DFT results

monoclinic hafnia, nitrogen interstitial defect (N(i)), net spin 0 μB at charge +1 and 1 μB at charge 0, in a metastable form at charge +1 by DFT-HSE06 (remark: a lower electronic state was found; from an extrapolated curve; such values missed their lab check) → Franck–Condon relaxation energy in charge state 0 after a vertical transition from charge state +1 4.89 eV